## hexagonal In3CuRh2Mg3 (P-62m)
HSE06 hybrid DFT results
calculated VBM–CBM gap: 0.0 eV

## orthorhombic AgCuMg2Ba2 (Imma)
r2SCAN+SOC results
average DOS within approximately ±0.4 eV of the Fermi level: 0.710 states/eV per atom